Task: estimate the DFT (r2SCAN) result for tetragonal intermetallic VMoNi12In2 (I4/mmm, No. 139).
Answer: density of states within about 0.4 eV of the Fermi energy 0.737 states/eV per atom

Q: What does BEEF-vdW give for monoclinic ordered Si2.5Sn1.5C (Cm, No. 8) (+2% [010] uniaxial strain, lateral dimensions fixed)?
A: The density of states within about 0.2 eV of the Fermi energy is 0.219 states/eV per atom.

Q: What does rVV10 give for monoclinic Ta2ReS3Se3 (Cm, No. 8)?
A: The atomic volume is 21 A^3/atom.

Task: estimate the PET-OMat-S (machine-learned potential) result for monoclinic HfPt2Se3Te3 (Cm, No. 8) (remark: doubtful: it includes the strain energy of another functional's geometry).
Answer: ΔE_f -0.5 eV per atom

Q: What does rev-vdW-DF2+SOC give for trigonal Re3S3Se2Te (P3m1, No. 156)?
A: The density of states within about 0.2 eV of the Fermi energy is 0.870 states/eV per atom, the maximum local spin moment is 0.075 Bohr magnetons and the maximum absolute local orbital moment is 0.037 Bohr magnetons.

Q: What does BEEF-vdW give for cubic intermetallic Nb7Ni (Im-3m, No. 229) (constrained to the V7Ni lattice)?
A: The maximum local spin moment is 0.000 Bohr magnetons, the VRH Poisson's ratio is 0.361, the v_L (polycrystal) is 7.418 km/s, the S-wave velocity of the polycrystalline material is 3.461 km/s and the Debye characteristic temperature from elastic data is 492.8 K.

Task: estimate the r2SCAN+D3(BJ) result for monoclinic HfSnS3Se (Cm, No. 8) (-2.4% [010] uniaxial strain, lateral dimensions fixed).
Answer: average nearest-neighbor distance ⟨d_NN⟩ 2.544 angstrom, d_min(Se–first shell) 2.669 angstrom and maximum distance from Se to its first-shell neighbors 2.671 angstrom

Task: estimate the DFT (r2SCAN) result for tetragonal Ti2RhNiAg2Al2 (P-4m2, No. 115).
Answer: atomic volume 15 A^3/atom

Q: What does DFT (PBEsol) give for cubic niobium chromium carbide (NbCr3C4) (Pm-3m, No. 221) ((001)-plane biaxial strain: -2%)?
A: The atomic volume is 9 A^3/atom.

Task: estimate the hybrid DFT (HSE06) result for trigonal ordered Sn0.5Si0.5O2 (P321, No. 150).
Answer: calculated band gap 4.1 eV

Q: What does DFT (r2SCAN) give for hexagonal Mn4GeC2As (P-6m2, No. 187)?
A: The density is 7.115 g/cm³, the average nearest-neighbor distance ⟨d_NN⟩ is 2.152 angstrom, the lattice parameter along the a axis is 3.013 angstrom, the lattice parameter c is 11.62 angstrom and the mean Mn-site bond distance (CN = 3) is 2.016 angstrom.

Q: What does HSE06+D3 give for monoclinic PNO2F6 (C2/m, No. 12) ((001)-plane biaxial strain: +2%)?
A: The atomic volume is 13 A^3/atom.

Task: estimate the HSEsol result for rhombohedral intermetallic Fe2Co2Pd3 (R3m, No. 160).
Answer: density of states within about 0.2 eV of the Fermi energy 0.412 states/eV per atom, spin polarization ratio near the Fermi energy -45.42 % and maximum local spin moment 3.372 Bohr magnetons

Task: estimate the DFT (LDA) result for monoclinic C10H10F6BrN2P (C2/m, No. 12) (remark: doubtful: it includes the strain energy of another functional's geometry).
Answer: ΔE_f -0.8 eV per atom

Task: estimate the PET-OMat-S (machine-learned potential) result for Ba2Cu4Sn3Bi (P-4m2) (remark: without LO-TO splitting).
Answer: highest-frequency Γ mode without LO–TO splitting 154 1/cm

Task: estimate the hybrid DFT (HSE06) result for rhombohedral iron chloride (FeCl2) (R-3m, No. 166).
Answer: calculated band gap 0.0 eV

Q: What does hybrid DFT (HSE06) give for rhombohedral BaSrSbBr (R3m, No. 160) (constrained to the BaSrSbI lattice)?
A: The calculated min. direct gap is 1.816 eV, the elastic constant C11 is 31.07 GPa, the elastic constant C12 is 14.66 GPa, the elastic constant C13 is 6.16 GPa, the elastic constant C33 is 22.79 GPa and the elastic constant C44 is 0.33 GPa.

Q: What does DFT (r2SCAN) give for monoclinic lead selenide (Pb3Se4) (C2/m, No. 12) (constrained to the Sn3Se4 lattice)?
A: The density of states within about 0.2 eV of the Fermi energy is 0.439 states/eV per atom.

Q: What does DFT (LDA) give for monoclinic Pt3TiTeSe7 (Cm, No. 8)?
A: The density of states within about 0.4 eV of the Fermi energy is 0.272 states/eV per atom.

Task: estimate the HSE06+D3 result for thiourea (CH4N2S) (Pnma, No. 62) (external pressure of 3 GPa).
Answer: calculated band gap 4.3 eV

Q: What does DFT (PBEsol) give for In2LaPt (Cmcm)?
A: The Debye characteristic temperature from elastic data is 210.3 K.

Q: What does DFT (PBEsol) give for orthorhombic Au2ZnSiSe4 (Pmn21, No. 31) (-3% [001] uniaxial strain, lateral dimensions fixed)?
A: The electron effective mass is 0.21 m0.

Task: estimate the DFT (r2SCAN) result for cubic perovskite BaFeO3 (+2.4% [111] uniaxial strain, lateral dimensions fixed).
Answer: density of states within about 0.2 eV of the Fermi energy 0.137 states/eV per atom, spin polarization ratio near the Fermi energy 71.12 %, maximum local spin moment 3.483 Bohr magnetons, energy relative to the unstrained structure 6.234 meV atom⁻¹ and applied uniaxial stress (σ > 0 for tension) 7.143 GPa

Q: What does PET-OMAD-S (machine-learned potential) give for tetragonal intermetallic PdAuIn (I4mm, No. 107)?
A: The atomic volume is 17 A^3/atom.

Task: estimate the optB88-vdW result for tetragonal aluminum palladium telluride (AlPd6Te) (P4/mmm, No. 123).
Answer: ΔE_f -0.3 eV per atom

Task: estimate the DFT (r2SCAN) result for ZrO2 (Pca21) (+1.5% biaxial strain in the (010) plane).
Answer: harmonic average of the effective mass of holes over crystal directions 2.116 m0, energy relative to the unstrained structure 5.459 meV atom⁻¹ and average in-plane normal stress (+ tensile, − compressive) 5.279 GPa

Task: estimate the TPSS result for hexagonal CuCN (P6mm, No. 183).
Answer: calculated min. direct gap 1.653 eV

Q: What does WC give for cubic lead hafnium zirconium oxide (Pb2HfZrO6) (Fm-3m, No. 225) (constrained to the Pb2HfTiO6 lattice)?
A: The calculated min. direct gap is 2.368 eV.

Task: estimate the HSE12s result for tetragonal intermetallic Pt4Cu3Al (I4/mmm, No. 139).
Answer: density of states within about 0.2 eV of the Fermi energy 0.268 states/eV per atom

Task: estimate the DFT (PBEsol) result for CsCl-type RuGa ((001)-plane biaxial strain: -1.5%).
Answer: frequency of the lowest Γ-point optical mode (negative values denote imaginary frequencies) 227.9 1/cm

Task: estimate the TM result for orthorhombic copper germanide (Cu2Ge) (Pnma, No. 62) (remark: doubtful: it includes the strain energy of another functional's geometry).
Answer: ΔE_f 0.0 eV per atom

Task: estimate the DFT (PBEsol) result for YIr2Ge2 (P4/nmm).
Answer: elastic constant C33 261.8 GPa, elastic constant C44 53.62 GPa, VRH Poisson's ratio 0.364, v_L (polycrystal) 4.588 km/s, S-wave velocity of the polycrystalline material 2.119 km/s and Debye characteristic temperature from elastic data 273.8 K